First-principles data

* PbCdSn2Se2S2 [C2/m]: MS-PBEl electron band mass 0.18 m0
* rubidium cobalt bismuth chloride RbCoBiCl6 [P312]: HISS (remark: doubtful) electron band mass 5.07 m0
* Sr2SbBr [I4_1/amd]: SOGGA (remark: doubtful) electron band mass 0.35 m0
* magnesium cadmium mercury sulfide Mg2CdHg5S8 [I-42m]: DFT (r2SCAN) electron band mass 0.11 m0
* MgGaAlS3Te [P1]: mBJ (remark: doubtful) electron band mass 0.39 m0
* ScIn3Ga4O12 [C2/m]: DFT (r2SCAN) electron band mass 0.26 m0
* magnesium silver chloride MgAgCl3 [R-3]: HSEsol electron band mass 0.34 m0
* Bi2Se2Te [R3m], sheet, 1 layer: HISS electron band mass 0.13 m0